compound  system  method  remark  result
wurtzite AlN with In on 12.5% of the cation sites and Gd on 12.5% of the cation sites  stress-free, one quasi-random Al36In6Gd6N48 cell  LDA  not checked against measurements  a lattice parameter 3.225 Å; unit-cell parameter c 5.128 Å
Si2(a) → 2 Si(a), CoAl(110), Al/Co termination  -  rev-vdW-DF2  -  silicon–silicon distance in the transition structure (bond being broken) 2.69 Å; magnitude of the imaginary frequency at the transition state in the rigid-slab approximation 5 cm^-1; q_Bader(ads) at the TS -0.14 e; zero-point vibrational energy correction to the forward reaction barrier -0.01 eV
gaseous N2F2  name: difluorodiazene  PBE0-D3(BJ)//ωB97X-D3(BJ)  -  vertical ionization potential 13.74 eV; adiabatic IE 12.37 eV
Mo(NMe2)4 adsorbed on bare Ru(0001)  adsorbed without dissociation, 0.99/nm²  r2SCAN+rVV10  -  net Bader charge of the adsorbate -0.12 e; adsorption-induced work function change -2.05 eV
electron ionization of gaseous W(CO)5 with neutral loss of W(CO)4 to leave CO⁺ and 2 free electrons  -  ωB97M-V//ωB97X-D3(BJ)  not checked against measurements  thermochemical threshold at 0 K 16.04 eV
gaseous CuCl(OH2)⁺  doublet, cation of: aquachlorocopper  ωB97X-D3(BJ)  -  ZPE 0.698 eV; ω_min (harmonic) 50 cm^-1; max. harmonic vib. freq. 3866 cm^-1
amorphous oxide of In and Ga in the atomic ratio 1:2  O atom (bonded to 3 Ga at 1.85 to 1.92 Å), quenched sample no. 2, free of defects  HSE06 on r2SCAN geometries  such values missed their lab check; a learned potential made the glass  oxygen-17 quadrupolar coupling C_Q 5.89 MHz
the gas-phase dissociative electron attachment e⁻ + BrCN → CBr⁻ + N  parent molecule: cyanogen bromide  PBE0-D3(BJ)//ωB97X-D3(BJ)  not checked against measurements  thermochemical threshold at 0 K 6.46 eV